DFT results

## GaIn5Se6, 2D form
PBE+D3(BJ) results
mean electron effective mass: 0.18 electron masses

## Ga2SeTe, 2D form
LDA results
mean electron effective mass: 0.15 electron masses

## delafossite AgAlO2 (space group R-3m, #166)
r2SCAN results
mean electron effective mass: 0.49 electron masses

## MgO3Si (space group R3m, #160)
rev-vdW-DF2 results
mean electron effective mass: 0.29 electron masses

## AlNi2O6Sb (space group R3, #146), +2% biaxial strain in the (0001) plane, other dimensions held
PBE results
mean electron effective mass: 0.34 electron masses

## CaHf2O6Sr (space group I-42m, #121)
mBJ results
mean electron effective mass: 0.95 electron masses

## Ag2O2Pb (space group C2/c, #15), -3% uniaxial strain along [100], other dimensions held
PBE results
mean electron effective mass: 0.51 electron masses

## ScGa2AlO6 (space group Cm), at 5 GPa
LDA results
mean electron effective mass: 0.34 electron masses

## MoO5Zr (space group Pm, #6)
revPBE results
remark: doubtful: the k-points may have missed a band edge, or a crossing of bands
mean electron effective mass: 0.86 electron masses

## AgH8Li3N4 (space group I-4, #82), +3% biaxial strain in the (001) plane, other dimensions held
revPBE results
mean electron effective mass: 0.53 electron masses

## cubic O2Ti (space group Fm-3m, #225)
PBEsol results
mean electron effective mass: 0.68 electron masses
measured: O2Ti (anatase, I41/amd): electron mass = 1 m_e (single crystal)

## AlPSe4 (space group I222, #23)
PBE+D3(BJ) results
mean electron effective mass: 0.62 electron masses